Calculated properties

Within PET-MAD-S 1.6 (machine-learned potential), Sb incorporated on the Te sublattice in triclinic Pb3S2Te (P-1, triclinic) (substituted fraction x = 1/4) is found to have an energy of substitution of 1.10 eV.
CdHgZn3Te5 (Cm) was studied in PBEsol (remark: without LO-TO splitting), where its highest phonon wavenumber at q = 0 (without LO–TO splitting) equals 184 cm-1.